Simulation summary

alpha-Al2O3 (R-3c), N on O's site next to interstitial Cu, charge +2, spin 1, about C1 symmetry, nucleus: O with 4 Al at 1.86 to 1.99 Å, 4.59 Å from the atom with the most spin; r²SCAN on HSE06 geometries; ¹⁷O CQ: 2.28 MHz; Voronoi atomic spin population ρ: 0.024 electrons
monoclinic HfO2 (P21/c), Al on Hf's site next to Nb on Hf's site, charge -1, spin 1/2, about C1 symmetry, nucleus: O with 1 Al at 2.10 Å, 2 Hf at 2.15 to 2.35 Å and 1 Nb at 2.24 Å, 2.24 Å from the atom with the most spin; PBEsol on HSE06 geometries (remark: the sign means little, as η is near 1); ¹⁷O CQ: 1.56 MHz
HfSiO4 (I41/amd), N on O's site next to N on O's site, charge +1, spin 1/2, about C1 symmetry, nucleus: O with 1 Si at 1.61 Å and 2 Hf at 2.13 to 2.30 Å, 2.83 Å from the atom with the most spin; PBEsol on HSE06 geometries (remark: a lower, rearranged state exists; the sign means little, as η is near 1); ¹⁷O CQ: -2.50 MHz